Computed values

compound  space group  case  observed  method  remark  result
ordered InSe0.5S0.5  -  V_In^{0} (next to 1 In and 3 S) in a sheet, 36-atom cell  -  PBE  doubtful  workfunction 6.26 eV
AuCdSb  F-43m  (1 1 0)-oriented surface, 9.4 Å film  -  PBE  -  nearest-neighbor distance averaged over all atoms 2.834 Å; film thickness t from the outermost nuclear positions 7.263 Å; shortest interatomic distance 2.788 Å
KAgSiO3  C2/c  (0 0 1)-oriented surface, 7.5 Å film  -  PBE0@PBE  -  calculated VBM–CBM gap 4.60 eV
Bi3SbS2Te4  Cm  two-dimensional crystal, 1 layer  -  PBE0@PBE  doubtful  ionization potential (IP) 5.86 eV
LiGaO2  P4/mmm  (110) surface, 6.4 Å film  -  RPBE+D3  -  ionization potential (IP) 5.42 eV
MgZnSe2  P3m1  Ga substituting for Mg, 11.1% Ga  -  PBE  -  calculated maximum gap around the Fermi energy 1.379 eV; calculated electronic gap between occupied and empty levels 0.000 eV
In3Al2P2As3  Cm  -  -  PBEsol  doubtful  static dielectric constant κ 14.0
AuAg7  Pmm2  V_Ag^{0} (site 1 of 7), 32-atom cell  -  PBEsol  -  D(E) averaged from about 0.4 eV below to about 0.4 eV above E_F 0.271 states/eV per atom
Fe6Co5Ni  Cmmm  (0 1 0)-oriented surface, 17.8 Å film  -  PET-OMat-S (machine-learned potential)  -  surface energy 2.28 J m⁻²
cubic perovskite BaZrO3  -  V_Ba^{0}, 35-atom cell  -  PBEsol  -  average nearest-neighbor outward relaxation at the defect site 0.125 Å; greatest distance moved by any host atom 0.149 Å
GeBi2Sb2Te7  P-3m1  P substituting for Te (next to 3 Ge and 3 Sb), 1 in 21  -  rev-vdW-DF2  -  energy of substitution 0.95 eV
TiSi2  -  (001)-cut slab, about 7 Å thick, with Mo for the outermost Si  -  r2SCAN  -  workfunction 4.76 eV
ordered Mo0.5W0.5S2  Cm  two-dimensional crystal, 3 layers  -  PBE+D3(BJ)  -  direction-averaged hole mass m_h (harmonic mean) 0.731 mₑ
HfZr  P-6m2  neutral Hf-on-Zr antisite, 36-atom cell, Zr-rich  -  PBEsol  -  energy of formation 0.01 eV
PdNi7Ge4Si4  Pm  In substituting for Ge (site 2 of 4), 12.5% In  -  r2SCAN  -  D(E) averaged from about 0.4 eV below to about 0.4 eV above E_F 0.285 states/eV per atom
Fe3Co4Ni5  Pm  Au_Ni (site 5 of 5), 20% Au  -  LAK  -  D(E) averaged from about 0.4 eV below to about 0.4 eV above E_F 0.547 states/eV per atom; spin polarisation near the Fermi level -51.70 %; total magnetic moment per cell 18.54 μB; maximum local spin moment 3.113 μB
LaSe  -  (110)-cut slab, about 8 Å thick  -  PBEsol  -  D(E) averaged from about 0.2 eV below to about 0.2 eV above E_F 0.637 states/eV per atom
ordered Al0.5In0.5I3O9  P3  -  -  PBE  doubtful  formation energy -0.74 eV per atom
ordered In0.25Ga0.25Al0.5Sb  I-42m  -  -  SevenNet-0 (machine-learned potential)  -  formation energy -0.16 eV per atom
RuCuAl4  R-3m  (11-20)-oriented surface, 6.1 Å film  -  r2SCAN  -  nearest-neighbor distance averaged over all atoms 2.455 Å; film thickness t from the outermost nuclear positions 4.276 Å; shortest interatomic distance 2.427 Å
ordered TiTa0.5Nb0.5Co6  I4/mmm  -  -  r2SCAN  doubtful: it includes the strain energy of another functional's geometry  formation energy -0.07 eV per atom
ordered In0.25Ga0.5Al0.25Sb  Pmm2  Al_In^{0}, under -2.25% of biaxial strain in the (100) plane ({100} on the underlying tetragonal axes), 32-atom cell, from the pure elements  -  PBEsol  doubtful  energy of formation -0.22 eV
zinc-blende AlSb  -  -  band gap 1.65 eV (indirect)  LDA  -  calculated VBM–CBM gap 1.18 eV
Ni3Sn-type Ti3In  -  -  -  PBE  doubtful  D(E) averaged from about 0.2 eV below to about 0.2 eV above E_F 0.853 states/eV per atom